Calculated properties

Crystal; Symmetry; Case; Theory; Remark; Result
In2 S3; #70; (010)-oriented surface, 8.0 Å thick; HSE; doubtful: this method may have relaxed the cell to another structure than the given one; E_vac − E_CBM 4.40 eV
Ag1 Cu1 F3; #62; (001)-oriented surface, 8.3 Å thick; GGA-PBEsol; doubtful; net magnetization 0.07 μB per atom
Br2 Cl2 Mo1; #12; -; r2SCAN+rVV10; -; "avg. NN distance (Br) 2.571 Å; avg. NN distance (Cl) 2.301 Å"
Al1 La1 O8 Ta2; #8; point defect Al_Ta^{×} (site 2 of 2), cell size N_atoms = 24; EV93; doubtful: the run may have ended in a false, metastable or unconverged electronic or spin state; "calculated largest E_g near the Fermi energy 3.962 eV; calculated HOMO-LUMO gap 0.000 eV"
In6GaSn2; C2/m; (100) surface, 12.4 Å film; optB88-vdW; -; electron work function 4.25 eV
Al1 Co1 Nb1 Ni1; #216; point defect Vac_Nb^{×}, pure-element reservoirs, 32-atom supercell; r²SCAN; doubtful; E_form 2.15 eV
Mg2VO4; Fd-3m; Fe substituting for V, 1 in 4; HSE; -; "electronic density of states near the Fermi level (within about 0.4 eV) 0.006 states/eV per atom; net spin magnetization integrated over the cell 7 Bohr magnetons; largest atomic spin magnetic moment 4.019 Bohr magnetons"
Cu1 Ir1 S2; #10; (100)-oriented surface, 17.7 Å thick; HSE; -; "mean nearest-neighbour distance 2.305 Å; z_max − z_min of the slab's atomic positions 17.03 Å; closest atom–atom distance 2.183 Å"
Cu6 Nb1 Te8 W1; #115; point defect Te_i^{×}, cell size N_atoms = 32; HSEsol; -; electronic density of states near the Fermi level (within about 0.4 eV) 0.145 states/eV per atom
C7 N1 Ta4 Ti4; #12; near pair; r²SCAN; -; electronic density of states near the Fermi level (within about 0.4 eV) 0.286 states/eV per atom
Ag3 Cu2; #139; -; r2SCAN+D4; -; cell volume per atom 14.7 Å^3/atom
Ca6 S5; #12; point defect Sb_S (site 3 of 3), substitution level 1/15; vdW-DF-cx; -; "net spin magnetization integrated over the cell 1 Bohr magnetons; largest atomic spin magnetic moment 0.050 Bohr magnetons"
Cd2 Hg2 Pb1 Se5; #1; point defect Vac_Hg^{×} (site 2 of 2), cell size N_atoms = 30; vdW-DF-C09; -; "calculated largest E_g near the Fermi energy 1.034 eV; calculated HOMO-LUMO gap 0.032 eV"
Nb1 O12 Ti5; #12; point defect Vac_O^{×} (site 4 of 5), pure-element reservoirs, 36-atom supercell; r²SCAN; -; E_form 5.54 eV
Ag5 Al1 Cu6; #8; point defect H_i^{×}, cell size N_atoms = 36; AM05; -; electronic density of states near the Fermi level (within about 0.4 eV) 0.267 states/eV per atom
Al2 La3 Mg1; #123; point defect Ga_Al, substitution level 1/8; MACE-MPA-0 (machine-learned potential); -; substitutional energy -0.44 eV
BaAu2Al3; C2/m; (110) surface, 8.4 Å film; r²SCAN; -; "mean nearest-neighbour distance 2.667 Å; z_max − z_min of the slab's atomic positions 7.598 Å; closest atom–atom distance 2.470 Å"
Mn3Fe4Co; C2/m; neutral Mn vacancy (next to 4 Fe and 4 Mn), 32-atom cell; r²SCAN; doubtful: the cell may not be fully relaxed; "electronic density of states near the Fermi level (within about 0.4 eV) 0.787 states/eV per atom; spin polarization near E_F -48.42 %; net spin magnetization integrated over the cell 88.73 Bohr magnetons; largest atomic spin magnetic moment 3.659 Bohr magnetons"
Cs2 S3 Te1 Y2; #156; -; GGA-PBEsol; -; θ_D from elastic constants 243.2 K
Ni5Si; Pmmn; -; HSE; -; calculated E_gap 0.00 eV
Al1 Ti8; #139; (001)-oriented surface, 7.9 Å thick; r²SCAN; -; "mean nearest-neighbour distance 2.744 Å; z_max − z_min of the slab's atomic positions 5.988 Å; closest atom–atom distance 2.729 Å"
Mg1 Ru2 Ta1; #225; point defect Mg_Ru^{×}, pure-element reservoirs, 32-atom supercell; GGA-PBEsol; -; E_form 1.02 eV
Be6 Nb8 V1; #6; dopants on mutually distant sites; r²SCAN; -; "electronic density of states near the Fermi level (within about 0.4 eV) 0.922 states/eV per atom; pair binding energy (negative = bound) 0.245 eV"
ScInAl6N8; P3m1; neutral N vacancy (site 6 of 8), 64-atom cell; HSE; doubtful; "net spin magnetization integrated over the cell 0.500 Bohr magnetons; largest atomic spin magnetic moment 0.033 Bohr magnetons"